crystal	symmetry	case	functional	remark	result	observed
SnZrO3	Amm2	+0.5% biaxial strain in the (010) plane	LMBJ	-	hole mass (harmonic mean over directions) 0.694 m_e	-
Zn4Mg3Te7	Cm	-	BEEF-vdW	-	hole mass (harmonic mean over directions) 0.290 m_e	-
ordered GaSe0.25S0.75	Cm	-	r2SCAN+D3(BJ)	-	hole mass (harmonic mean over directions) 0.393 m_e	-
tetragonal CHN	-	under 2 GPa	r2SCAN+D4	doubtful	hole mass (harmonic mean over directions) 2.138 m_e	-
Y2C3N6	C2/m	(001) in-plane biaxial strain of +2.4%, no out-of-plane cell relaxation	PBEsol	doubtful	hole mass (harmonic mean over directions) 1.501 m_e	-
CaAt2	P-3m1	+2% biaxial strain in the (0001) plane	LDA (VWN)	-	hole mass (harmonic mean over directions) 0.549 m_e	-
MgPbPF	P4/nmm	-	GLLB-SC	-	hole mass (harmonic mean over directions) 1.666 m_e	-
AlPTe2Se2	P1	-	PBEsol	doubtful	hole mass (harmonic mean over directions) 0.521 m_e	-
ZnHg2Cd2Te5	I-4m2	-	AM05	doubtful: the gap is so narrow that the bands may be inverted	hole mass (harmonic mean over directions) 0.064 m_e	-
HgPb3Se2Te2	Amm2	-	r2SCAN	doubtful	hole mass (harmonic mean over directions) 0.154 m_e	-
C5FeO5	C2/c	at 1.5 GPa	LAK	doubtful	hole mass (harmonic mean over directions) 5.653 m_e	-
MnCl2	P4/nbm	-	r2SCAN	doubtful	hole mass (harmonic mean over directions) 3.061 m_e	-
C6H2B2Cl2Se4	P-1	under 2 GPa	HSE06+D3	doubtful	hole mass (harmonic mean over directions) 2.025 m_e	-
ordered Cd0.8Zn0.2S	R3m	-	mBJ	-	hole mass (harmonic mean over directions) 0.610 m_e	-
orthorhombic SnSe	Pnma	under +2.25% shear between [010] and [001]	r2SCAN+rVV10	-	hole mass (harmonic mean over directions) 0.314 m_e; energy relative to the unstrained cell 1.487 meV/atom; shear stress 0.773 GPa	unstrained SnSe (orthorhombic, distorted NaCl, Pnma): hole mass = 0.15 m_e
C4H8N10O8	P-1	at 6 GPa	r2SCAN+D3(BJ)	-	hole mass (harmonic mean over directions) 3.009 m_e	-